Compound  Symmetry  System  Method  Cubic force at classical thermal amplitudes (% of harmonic)  Percentage contribution of four-phonon processes to the scattering of heat-carrying phonons  Percent of lattice heat conduction due to interband phonon tunneling
AgAuSe4  P2/c  at 300 K  r²SCAN  20  15  7
AgMn2InTe4  I-42m, tetragonal  at T = 300 K  r²SCAN+rVV10  24  32  3
CuAu-ordered InGaP2  -  at T = 300 K  r²SCAN  16  25  0.00
Sr2Ge (distrontium germanide)  Fm-3m, cubic  at T = 300 K  r²SCAN  20  7  4
Ga2Se3  I41md  at 300 K  r²SCAN+rVV10  19  24  3
PtP2S6  R3, rhombohedral  at T = 600 K  r²SCAN+rVV10  21  9  2
Ba2YF7  P2_1/c, monoclinic  at T = 300 K  r²SCAN  20  11  34
CdIn4As4Se  R3m, rhombohedral  at T = 300 K  r²SCAN+rVV10  19  24  1
CoSF  P2/m  at 300 K  r²SCAN  18  7  2
Mn2HfTe4  C2/m, monoclinic  at T = 300 K  r²SCAN+rVV10  21  13  8
L12 Cu3Al  Pm-3m, cubic  at T = 300 K  r²SCAN  18  12  2
chalcopyrite silver gallium diselenide  I-42d, tetragonal  at T = 300 K  r²SCAN  23  35  15
half-Heusler TiPtGe  F-43m, cubic  at T = 600 K  r²SCAN  20  6  1
chalcopyrite CuGaTe2  I-42d  at 300 K  r²SCAN+rVV10  21  16  1
BiMnO3 (bismuth manganite)  C2/c, monoclinic  at T = 600 K  r²SCAN+U  22  22  44
HfH2Te  R3m, rhombohedral  at T = 300 K  r²SCAN  15  9  2
MnPO4 (manganic phosphate)  C2/c, monoclinic  at T = 600 K  r²SCAN+U  18  15  12
Lu6WO12  R-3, rhombohedral  at T = 600 K  r²SCAN  21  22  31
Ti3Al  P63/mmc  at 300 K  r²SCAN  12  4  2
ilmenite-type zinc metasilicate  R-3, rhombohedral  at T = 600 K  r²SCAN  15  14  14
NaErGeO4  Pnma  at 300 K  r²SCAN  15  5  6
wurtsalt ZnZrN2  -  at T = 600 K  r²SCAN  22  17  11
MgMnVS4  Imm2, orthorhombic  at T = 600 K  r²SCAN  29  11  16
IrF4 (iridium tetrafluoride)  Fdd2, orthorhombic  at T = 600 K  r²SCAN  24  24  14
Cu2MnGeSe4  Pmn2_1, orthorhombic  at T = 300 K  r²SCAN  23  13  3
Ti2AlC MAX phase  -  at T = 600 K  r²SCAN  18  23  1
Cu2NiSnO4  P2/m, monoclinic  at T = 600 K  r²SCAN+U  24  24  3
BiVO(PO4)  P-1  at 300 K  r²SCAN+U  14  7  4
half-Heusler HfRhBi  -  at T = 300 K  r²SCAN  14  4  0.00
orthorhombic perovskite TbRhO3  -  at T = 600 K  r²SCAN  22  29  18
SrP8N14  Cmcm, orthorhombic  at T = 600 K  r²SCAN  16  9  8
LaMgCuP2  P3m1, trigonal  at T = 300 K  r²SCAN  19  27  5